DFT results

## rhombohedral ThHo2 [R-3m, No. 166], (10-14)-oriented surface
DFT (r2SCAN) results
surface formation energy: 1.08 J m-2

## orthorhombic Ca2SrO3 [Immm, No. 71]
diffusion Monte Carlo on cohesion (with LDA's fixed nodes) results
cohesive energy E_coh from diffusion quantum Monte Carlo: 5.40 eV/atom

## hexagonal PtLi2 [P6/mmm, No. 191]
the RPA on formation and cohesion (on r2SCAN's orbitals) results
RPA cohesive energy: 3.33 eV/atom
random-phase-approximation (RPA) formation energy: -0.51 eV/atom

## orthorhombic CdLuCsTe3 [Cmcm, No. 63]
DFT (r2SCAN) results
K_0: 20 GPa

## LuPtIn [P-62m]
DFT (r2SCAN) results
volume: 20.8 Å³ per atom

## tetragonal SnIn2Te [I-42d, No. 122]
GW (G0W0 from r2SCAN) results
calculated E_gap: 0.23 eV

## MoZnAl2 [I-4m2], (110) surface
DFT (r2SCAN) results
electron work function: 4.33 eV

## cubic CoBaKH6 [F-43m, No. 216]
DFT (r2SCAN) results
volume: 13.2 Å³ per atom

## triclinic VCuAs2S6 [P1, No. 1]
r2SCAN+rVV10 results
K_0: 44 GPa

## tetragonal Al2GeTe [I-42d, No. 122]
AFQMC on cohesion (with the RPA's size correction) results
AFQMC cohesive energy: 3.677 eV/atom
fraction of the cohesive energy due to electron correlation: 41 %

## Sr6Co3RuO12 [R32]
r2SCAN+U results
K_0: 131 GPa

## CeCr2Si2C [P4/mmm], no spin
DFT (r2SCAN) results
K_0: 184 GPa